At the r2SCAN meta-GGA level, SiGe in R3m shows a calculated direct gap Eg,dir of 1.093 eV.

According to r2SCAN+D3(BJ), Al2TeSe in R3m has a calculated direct gap Eg,dir of 1.821 eV.

At the HSE06 hybrid DFT level, InSbO4 (indium antimonate) in Cmcm shows a calculated direct gap Eg,dir of 2.749 eV.

According to HISS, MgTiF6 (magnesium hexafluorotitanate) in Fm-3m (in the unit cell of MgZrF6) has a calculated direct gap Eg,dir of 7.606 eV.

According to r2SCAN meta-GGA, LiSbSe2 in R-3m has a calculated direct gap Eg,dir of 0.908 eV.

At the DSH+SOC level, Pb5S2Se3 in I4/mmm (+3% biaxial strain in the (001) plane, other dimensions held) shows a calculated direct gap Eg,dir of 0.378 eV.

At the HSE06 hybrid DFT level, PbSe2 (lead diselenide) in Pa-3 shows a calculated direct gap Eg,dir of 1.290 eV.

Experimentally, BaO (NaCl type, Fm-3m) at ambient pressure has a smallest direct gap of 3.98 eV (single crystal, 2 K, direct gap at X point). At the HSEsol level, NaCl-type barium oxide (at a pressure of 4 GPa) shows a calculated direct gap Eg,dir of 3.054 eV.

At the SCAN level, KLaHf2O6 in P4/mmm (on the lattice of KLaTi2O6) shows a calculated direct gap Eg,dir of 4.158 eV.

At the EV93 level, H2HgF4 in C2/m (at a pressure of 1.5 GPa) shows a calculated direct gap Eg,dir of 3.084 eV.

At the HSEsol level, AuCu2SbS4 in I-42m (remark: doubtful) shows a calculated direct gap Eg,dir of 0.471 eV.

According to r2SCAN+SOC, Mg4SSe2Te in R3m has a calculated direct gap Eg,dir of 1.832 eV.